compound, symmetry, functional, magnetic moment [μB per atom]
Be16SnGe15As32, P-4, r2SCANh, 0.00
cubic magnesium nitrate, Pa-3, HSE06, 0.00
monoclinic BaGa4O7, C2/c, HSE06, 0.00
rhombohedral Zr2Ir3In2, R-3m, r2SCAN, 0.00
cubic Hf3InN, Pm-3m, r2SCAN+rVV10, 0.00
tetragonal Sr3W2N6, I4/mmm, r2SCAN+rVV10, 0.00
monoclinic CdZn2O3, Cc, r2SCAN+rVV10, 0.00
trigonal Ag2MnF6, P-3m1, r2SCAN, 0.00